formula & system & method & remark & result \\
\hline
indium gallium oxide (amorphous, 2 In per 1 Ga) & O atom (bonded to 3 In and 1 Ga; 3.38 Å from the defect) at interstitial H (charge -1; as a hydroxyl; nearest metals In at 2.1 Å, In at 2.4 Å, In at 2.4 Å, In at 2.7 Å and In at 2.8 Å) & HSE06 on r2SCAN geometries & such values missed their lab check; a learned potential made the glass; the structure isn't a minimum in HSE06; it may ionize in a larger cell; metals trap two of the electrons, and in HSE06 such forms are almost never as stable as charge +1 & quadrupole coupling C_Q of ¹⁷O 2.67 MHz \\
amorphous multicomponent oxide with In, Ga and Zn cations in a mole ratio of 2:1:2 & O atom (bonded to 2 In and 1 Zn at 2.01 to 2.06 Å), quenched structure 6, no defects & r2SCAN with semicore states & such values missed their lab check; a learned potential made the glass & quadrupole coupling C_Q of ¹⁷O 3.72 MHz \\
amorphous multicomponent oxide with In, Ga and Zn cations in a mole ratio of 2:1:3 & O atom (bonded to 2 In and 1 Ga; to 2 In, 1 Ga and 1 Zn without the defect; 2.80 Å from the defect) at interstitial H (charge -1; as a hydroxyl; nearest metals Zn at 2.5 Å, Ga at 2.7 Å, Zn at 2.7 Å, In at 2.9 Å and In at 2.9 Å) & LAK on r2SCAN geometries & such values missed their lab check; a learned potential made the glass; it may ionize in a larger cell; metals trap two of the electrons, and in HSE06 such forms are almost never as stable as charge +1; includes a lasting rearrangement of the glass & quadrupole coupling C_Q of ¹⁷O 4.66 MHz \\
amorphous multicomponent oxide with In, Ga and Zn cations in a mole ratio of 2:3:1 & O atom (bonded to 2 In and 1 Ga; 2.60 Å from the defect) at an O vacancy holding one H (charge -1; as H on metal; the missing O was bonded to 1 In and 2 Ga; nearest metals In at 1.8 Å, Ga at 1.8 Å, Ga at 2.4 Å, Zn at 2.8 Å and In at 2.9 Å) & LAK on r2SCAN geometries & such values missed their lab check; a learned potential made the glass; metals trap two of the electrons, and in HSE06 such forms are almost never as stable as charge +1 & quadrupole coupling C_Q of ¹⁷O 4.76 MHz \\
indium zinc oxide (amorphous, 1 In per 2 Zn) & O atom (bonded to 1 In and 3 Zn; 3.95 Å from the defect) at interstitial H (charge +1; as a hydroxyl; nearest metals Zn at 2.5 Å, In at 2.6 Å, Zn at 2.6 Å, Zn at 2.6 Å and In at 3.0 Å) & r²SCAN & such values missed their lab check; a learned potential made the glass; includes a lasting rearrangement of the glass & quadrupole coupling C_Q of ¹⁷O 2.66 MHz; field-gradient asymmetry η 0.75 \\
amorphous multicomponent oxide with In, Ga and Zn cations in a mole ratio of 3:2:1 & O atom (bonded to 2 In, 1 Ga and 1 Zn; to 2 In and 1 Ga without the defect; 3.28 Å from the defect) at an O vacancy (charge 0; the missing O was bonded to 2 In, 1 Ga and 1 Zn; nearest metals Zn at 1.5 Å, Ga at 1.7 Å, In at 2.2 Å, In at 2.7 Å and In at 3.2 Å) & HSE06 on r2SCAN geometries & such values missed their lab check; a learned potential made the glass & quadrupole coupling C_Q of ¹⁷O 3.76 MHz \\
amorphous multicomponent oxide with In, Ga and Zn cations in a mole ratio of 5:1:6 & O atom (bonded to 1 In, 1 Ga and 2 Zn; 3.99 Å from the defect) at interstitial H (charge -1; as a hydroxyl; nearest metals Zn at 2.2 Å, Zn at 2.4 Å, In at 2.5 Å, Zn at 2.7 Å and In at 2.7 Å) & r²SCAN & such values missed their lab check; a learned potential made the glass; it may ionize in a larger cell; metals trap two of the electrons, and in HSE06 such forms are almost never as stable as charge +1 & quadrupole coupling C_Q of ¹⁷O -1.86 MHz; field-gradient asymmetry η 0.61 \\
amorphous In-Zn oxide (In:Zn = 1:1) & O atom (bonded to 2 In and 2 Zn at 2.00 to 2.29 Å), defect-free, quenched sample 6 & LAK on r2SCAN geometries & such values missed their lab check; a learned potential made the glass & quadrupole coupling C_Q of ¹⁷O -2.71 MHz \\
amorphous multicomponent oxide with In, Ga and Zn cations in a mole ratio of 1:4:1 & O atom (bonded to 3 In at 2.03 to 2.14 Å), quenched structure 6, no defects & r2SCAN with semicore states & such values missed their lab check; a learned potential made the glass & quadrupole coupling C_Q of ¹⁷O 5.37 MHz \\
amorphous In-Zn oxide (In:Zn = 1:5) & O atom (bonded to 1 In and 3 Zn; 2.91 Å from the defect) at interstitial H (charge +1; as a hydroxyl; nearest metals Zn at 2.4 Å, Zn at 2.5 Å, Zn at 2.5 Å, Zn at 2.6 Å and In at 2.7 Å) & HSE06 on r2SCAN geometries & such values missed their lab check; a learned potential made the glass & quadrupole coupling C_Q of ¹⁷O -1.94 MHz \\
am-Ga$_2$O$_3$ & O atom (bonded to 3 Ga; to 2 Ga without the defect; 2.69 Å from the defect) at an O vacancy holding two H (charge 0; as two H on metals; the missing O was bonded to 3 Ga; nearest metals Ga at 1.7 Å, Ga at 2.1 Å, Ga at 2.9 Å, Ga at 3.2 Å and Ga at 3.5 Å) & HSE06 on r2SCAN geometries & such values missed their lab check; a learned potential made the glass & quadrupole coupling C_Q of ¹⁷O 4.75 MHz \\
amorphous In-Ga-Zn oxide (In:Ga:Zn = 1:2:1) & O atom (bonded to 3 In and 1 Zn; 3.31 Å from the defect) at an O vacancy holding one H (charge +1; as H on metal; the missing O was bonded to 1 In and 2 Zn; nearest metals Zn at 1.9 Å, In at 1.9 Å, Zn at 1.9 Å, Ga at 3.5 Å and Ga at 3.7 Å) & HSE06 on r2SCAN geometries & such values missed their lab check; a learned potential made the glass; includes a lasting rearrangement of the glass & quadrupole coupling C_Q of ¹⁷O 2.16 MHz \\
amorphous multicomponent oxide with In, Ga and Zn cations in a mole ratio of 4:1:1 & O atom (bonded to 2 In and 1 Zn; 3.69 Å from the defect) at interstitial H (charge -1; as a hydroxyl; nearest metals In at 2.5 Å, In at 2.7 Å, In at 2.8 Å, In at 3.2 Å and In at 3.3 Å) & HSE06 on r2SCAN geometries & such values missed their lab check; a learned potential made the glass; metals trap two of the electrons, and in HSE06 such forms are almost never as stable as charge +1; includes a lasting rearrangement of the glass; the sign means little, as η is near 1 & quadrupole coupling C_Q of ¹⁷O -5.14 MHz \\
amorphous In-Ga oxide (In:Ga = 1:2) & O atom (bonded to 2 In and 1 Ga; 3.97 Å from the defect) at an O vacancy holding one H (charge -1; as H on metal; the missing O was bonded to 2 In and 2 Ga; nearest metals In at 1.8 Å, Ga at 2.0 Å, In at 2.1 Å, Ga at 2.5 Å and Ga at 3.7 Å) & r²SCAN & such values missed their lab check; a learned potential made the glass; metals trap two of the electrons, and in HSE06 such forms are almost never as stable as charge +1 & quadrupole coupling C_Q of ¹⁷O 4.31 MHz; field-gradient asymmetry η 0.68 \\
amorphous Ga-Zn oxide (Ga:Zn = 5:1) & O atom (bonded to 2 Ga and 1 Zn; 3.21 Å from the defect) at an O vacancy holding two H (charge 0; as two H on metals; the missing O was bonded to 3 Ga; nearest metals Ga at 1.9 Å, Ga at 2.1 Å, Ga at 2.6 Å, Ga at 3.0 Å and Ga at 3.4 Å) & r²SCAN & such values missed their lab check; a learned potential made the glass & quadrupole coupling C_Q of ¹⁷O 5.31 MHz; field-gradient asymmetry η 0.47 \\
gallium zinc oxide (amorphous, 2 Ga per 1 Zn) & O atom (bonded to 2 Ga and 1 Zn; 3.10 Å from the defect) (the lower in coupling of 2 such) at interstitial H (charge +1; as a hydroxyl; nearest metals Zn at 2.4 Å, Ga at 2.4 Å, Ga at 2.6 Å, Zn at 2.6 Å and Ga at 2.8 Å) & HSE06 on r2SCAN geometries & such values missed their lab check; a learned potential made the glass; includes a lasting rearrangement of the glass & quadrupole coupling C_Q of ¹⁷O -5.95 MHz \\
gallium zinc oxide (amorphous, 1 Ga per 1 Zn) & O atom (bonded to 1 Ga and 2 Zn at 1.80 to 1.95 Å) (the 3rd highest in coupling of 3 such), quenched structure 6, no defects & LAK on r2SCAN geometries & such values missed their lab check; a learned potential made the glass & quadrupole coupling C_Q of ¹⁷O 3.93 MHz \\
gallium zinc oxide (amorphous, 1 Ga per 5 Zn) & O atom (bonded to 1 Ga and 3 Zn; 3.13 Å from the defect) at an O vacancy (charge 0; the missing O was bonded to 1 Ga and 2 Zn; nearest metals Ga at 1.5 Å, Zn at 1.5 Å, Zn at 2.2 Å, Zn at 3.2 Å and Zn at 3.6 Å) & LAK on r2SCAN geometries & such values missed their lab check; a learned potential made the glass & quadrupole coupling C_Q of ¹⁷O 1.65 MHz \\
amorphous In-Ga-Zn oxide (In:Ga:Zn = 1:1:4) & O atom (bonded to 1 In, 1 Ga and 1 Zn; 2.81 Å from the defect) at an O vacancy holding one H (charge -1; as H on metal; the missing O was bonded to 1 Ga and 2 Zn; nearest metals Zn at 1.4 Å, Ga at 1.8 Å, Zn at 2.0 Å, Zn at 3.4 Å and In at 3.6 Å) & r²SCAN & such values missed their lab check; a learned potential made the glass; it may ionize in a larger cell; metals trap two of the electrons, and in HSE06 such forms are almost never as stable as charge +1 & quadrupole coupling C_Q of ¹⁷O 5.22 MHz; field-gradient asymmetry η 0.54 \\
indium gallium oxide (amorphous, 1 In per 1 Ga) & O atom (bonded to 2 In and 1 Ga; 2.57 Å from the defect) at interstitial H (charge -1; as a hydroxyl; nearest metals Ga at 2.5 Å, In at 2.5 Å, In at 2.7 Å, In at 2.7 Å and In at 2.8 Å) & r²SCAN & such values missed their lab check; a learned potential made the glass; it may ionize in a larger cell; metals trap two of the electrons, and in HSE06 such forms are almost never as stable as charge +1; includes a lasting rearrangement of the glass & quadrupole coupling C_Q of ¹⁷O 5.00 MHz; field-gradient asymmetry η 0.15 \\
gallium zinc oxide (amorphous, 1 Ga per 2 Zn) & O atom (bonded to 2 Ga and 1 Zn; 2.98 Å from the defect) at an O vacancy with one H 4.0 Å away (charge -1; as H on metal; the missing O was bonded to 1 Ga and 2 Zn; the metals nearest to the vacant site are Zn at 1.4 Å, Zn at 1.7 Å, Ga at 2.1 Å, Ga at 3.1 Å and Zn at 3.2 Å) & r²SCAN & such values missed their lab check; a learned potential made the glass; metals trap two of the electrons, and in HSE06 such forms are almost never as stable as charge +1 & quadrupole coupling C_Q of ¹⁷O 4.88 MHz; field-gradient asymmetry η 0.51 \\
indium gallium oxide (amorphous, 1 In per 5 Ga) & O atom (bonded to 2 In and 2 Ga; 2.66 Å from the defect) at an O vacancy holding one H (charge +1; as H on metal; the missing O was bonded to 1 In and 2 Ga; nearest metals Ga at 2.0 Å, In at 2.1 Å, Ga at 3.0 Å, Ga at 3.1 Å and Ga at 3.6 Å) & LAK on r2SCAN geometries & such values missed their lab check; a learned potential made the glass & quadrupole coupling C_Q of ¹⁷O -4.55 MHz \\
amorphous multicomponent oxide with In, Ga and Zn cations in a mole ratio of 1:1:2 & O atom (bonded to 1 Ga and 3 Zn at 1.90 to 2.07 Å), quenched structure 8, no defects & r2SCAN with semicore states & such values missed their lab check; a learned potential made the glass; the sign means little, as η is near 1 & quadrupole coupling C_Q of ¹⁷O -3.43 MHz \\
indium zinc oxide (amorphous, 1 In per 3 Zn) & O atom (bonded to 1 In and 3 Zn; 2.42 Å from the defect) at interstitial H (charge -1; as H on metal; nearest metals Zn at 1.6 Å, Zn at 1.7 Å, Zn at 2.0 Å, Zn at 2.6 Å and Zn at 3.4 Å) & r²SCAN & such values missed their lab check; a learned potential made the glass; usually not the lowest form at this charge & quadrupole coupling C_Q of ¹⁷O 2.44 MHz; field-gradient asymmetry η 0.78 \\